Simulation summary

- neodymium osmium boride (NdOsB₄) [Pbam]: r²SCAN volume per atom 10.8 Å3/atom
- CsHf₆Te₂Se₂ [P4mm]: r²SCAN+rVV10 volume per atom 27.4 Å3/atom